Simulation summary

YVO3 (P21/c); HSE06; size of the largest magnetic moment inside any vanadium atomic sphere 1.50 μB [expt.: YVO3 (phase not stated): ordered moment = 1 μB (for V, C-type phase between 77 and 116 K, noncollinear, neutron scattering)]
rhombohedral SrCr3(BO3)4 (R32); HSE06; size of the largest magnetic moment inside any chromium atomic sphere 2.49 μB
rhombohedral NaBa3PdO6 (R-3c); HSE06; size of the largest magnetic moment inside any palladium atomic sphere 0.37 μB; size of the largest magnetic moment inside any oxygen atomic sphere 0.13 μB
MgCr4O8 (R-3m); HSE06; size of the largest magnetic moment inside any chromium atomic sphere 2.59 μB; size of the largest magnetic moment inside any oxygen atomic sphere 0.23 μB
cubic AgCu3Co4O12 (Im-3); HSE06; size of the largest magnetic moment inside any cobalt atomic sphere 1.00 μB; size of the largest magnetic moment inside any silver atomic sphere 0.36 μB; size of the largest magnetic moment inside any oxygen atomic sphere 0.21 μB
rhombohedral Cs4NaCe3Se8 (R-3m); HSE06; size of the largest magnetic moment inside any cerium atomic sphere 1.00 μB
rhombohedral BaCr3(BO3)4 (R32); HSE06; size of the largest magnetic moment inside any chromium atomic sphere 2.47 μB
trigonal SrScRuO6 (P312); HSE06; size of the largest magnetic moment inside any ruthenium atomic sphere 0.67 μB; size of the largest magnetic moment inside any oxygen atomic sphere 0.11 μB